C₁₃H₂₂N₂O (space group P-1)
functional: hybrid DFT (HSE06)
calculated smallest valence-to-conduction band separation at the same k-point: 6.10 eV
calculated energy gap including spin-orbit interaction: 6.06 eV

Cs₂TlBiCl₆ (space group P2₁/c)
functional: r2SCAN+rVV10
calculated smallest valence-to-conduction band separation at the same k-point: 2.73 eV
calculated energy gap including spin-orbit interaction: 1.61 eV

BaTa₂O₃(PO₄)₂ (space group R-3m)
functional: hybrid DFT (HSE06)
calculated smallest valence-to-conduction band separation at the same k-point: 4.35 eV
calculated energy gap including spin-orbit interaction: 4.27 eV
calculated Eg^dir (with SOC): 4.27 eV

NaLi₃Th₂Se₆ (space group C2/m)
functional: hybrid DFT (HSE06)
calculated smallest valence-to-conduction band separation at the same k-point: 2.35 eV
calculated energy gap including spin-orbit interaction: 2.17 eV
calculated Eg^dir (with SOC): 2.34 eV

PbCdOCl2 (space group P21/c)
functional: hybrid DFT (HSE06)
calculated smallest valence-to-conduction band separation at the same k-point: 4.37 eV
calculated energy gap including spin-orbit interaction: 4.20 eV
calculated Eg^dir (with SOC): 4.20 eV

CrV₂O₆ (space group Pc)
functional: r2SCAN+U
calculated smallest valence-to-conduction band separation at the same k-point: 0.71 eV

P₂S₃ (space group P2₁/c)
functional: hybrid DFT (HSE06)
calculated smallest valence-to-conduction band separation at the same k-point: 3.20 eV
calculated energy gap including spin-orbit interaction: 3.14 eV

K₃Dy₃PaS₈ (space group R-3m)
functional: hybrid DFT (HSE06)
remark: 4f levels left out
calculated smallest valence-to-conduction band separation at the same k-point: 1.84 eV

Fr₂TbAgBr₆ (space group Fm-3m)
functional: hybrid DFT (HSE06)
remark: 4f levels left out
calculated smallest valence-to-conduction band separation at the same k-point: 5.05 eV
calculated energy gap including spin-orbit interaction: 4.43 eV
calculated Eg^dir (with SOC): 4.91 eV

YAgSe₂ (space group R-3m)
functional: hybrid DFT (HSE06)
calculated smallest valence-to-conduction band separation at the same k-point: 2.86 eV
calculated energy gap including spin-orbit interaction: 2.29 eV
calculated Eg^dir (with SOC): 2.70 eV

K3Bi3SnTe8 (space group R-3m)
functional: r2SCAN+rVV10
calculated smallest valence-to-conduction band separation at the same k-point: 0.56 eV
calculated energy gap including spin-orbit interaction: 0.26 eV

Rb₂KPdF₆ (space group I4/m)
functional: hybrid DFT (HSE06)
calculated smallest valence-to-conduction band separation at the same k-point: 3.06 eV

Cs₂TlCuF₆ (space group Fm-3m)
functional: hybrid DFT (HSE06)
calculated smallest valence-to-conduction band separation at the same k-point: 1.70 eV
calculated energy gap including spin-orbit interaction: 1.68 eV

Fe13O15 (space group P-1)
functional: r2SCAN+U
calculated smallest valence-to-conduction band separation at the same k-point: 1.49 eV

Tl4ScCl7 (space group C2/m)
functional: r2SCAN+rVV10
calculated smallest valence-to-conduction band separation at the same k-point: 2.88 eV
calculated energy gap including spin-orbit interaction: 2.82 eV

TlCeHgSe₃ (space group Cmcm)
functional: r2SCAN+rVV10
calculated smallest valence-to-conduction band separation at the same k-point: 0.68 eV
calculated energy gap including spin-orbit interaction: 0.52 eV

K3PaV2S6 (space group C2/m)
functional: hybrid DFT (HSE06)
calculated smallest valence-to-conduction band separation at the same k-point: 2.45 eV
calculated energy gap including spin-orbit interaction: 2.28 eV

C₂₂H₂₄Er₂O₁₆ (space group P-1)
functional: hybrid DFT (HSE06)
remark: 4f levels left out
calculated smallest valence-to-conduction band separation at the same k-point: 4.59 eV

PbZnBr₄ (space group I4₁/amd)
functional: r2SCAN+rVV10
calculated smallest valence-to-conduction band separation at the same k-point: 3.72 eV
calculated energy gap including spin-orbit interaction: 2.96 eV

C19H13BrO (space group P-1)
functional: hybrid DFT (HSE06)
calculated smallest valence-to-conduction band separation at the same k-point: 3.04 eV
calculated energy gap including spin-orbit interaction: 2.99 eV

SrCl2·2H2O (space group C2/c)
functional: hybrid DFT (HSE06)
calculated smallest valence-to-conduction band separation at the same k-point: 6.69 eV
calculated energy gap including spin-orbit interaction: 6.68 eV

LiTl₂CuSe₂ (space group Ibam)
functional: hybrid DFT (HSE06)
calculated smallest valence-to-conduction band separation at the same k-point: 1.17 eV
calculated energy gap including spin-orbit interaction: 0.67 eV
calculated Eg^dir (with SOC): 1.11 eV

K2CuTaSe4 (space group Fddd)
functional: hybrid DFT (HSE06)
calculated smallest valence-to-conduction band separation at the same k-point: 2.96 eV
calculated energy gap including spin-orbit interaction: 2.84 eV
calculated Eg^dir (with SOC): 2.93 eV

LiZrPdTl (space group F-43m)
functional: hybrid DFT (HSE06)
calculated smallest valence-to-conduction band separation at the same k-point: 1.45 eV
calculated energy gap including spin-orbit interaction: 0.73 eV
calculated Eg^dir (with SOC): 1.22 eV

Ca₂CuP (space group P2₁/m)
functional: hybrid DFT (HSE06)
calculated smallest valence-to-conduction band separation at the same k-point: 0.63 eV
calculated energy gap including spin-orbit interaction: 0.19 eV
calculated Eg^dir (with SOC): 0.63 eV

MgMnSiO₄ olivine
functional: hybrid DFT (HSE06)
calculated smallest valence-to-conduction band separation at the same k-point: 4.61 eV

Ra₂FePuO₆ (space group Fm-3m)
functional: hybrid DFT (HSE06)
calculated smallest valence-to-conduction band separation at the same k-point: 2.79 eV

RbPuRuO₆ (space group Imma)
functional: hybrid DFT (HSE06)
calculated smallest valence-to-conduction band separation at the same k-point: 1.62 eV

Cs2LiCuCl4 (space group Fddd)
functional: hybrid DFT (HSE06)
calculated smallest valence-to-conduction band separation at the same k-point: 4.44 eV
calculated energy gap including spin-orbit interaction: 4.42 eV

Ca₅Ti₂N₆ (space group P-1)
functional: hybrid DFT (HSE06)
calculated smallest valence-to-conduction band separation at the same k-point: 3.03 eV
calculated energy gap including spin-orbit interaction: 2.87 eV

Fe4O5F3 (space group Pc)
functional: hybrid DFT (HSE06)
calculated smallest valence-to-conduction band separation at the same k-point: 2.11 eV

AlSnF5 (space group Immm)
functional: hybrid DFT (HSE06)
calculated smallest valence-to-conduction band separation at the same k-point: 5.38 eV
calculated energy gap including spin-orbit interaction: 4.91 eV
calculated Eg^dir (with SOC): 5.33 eV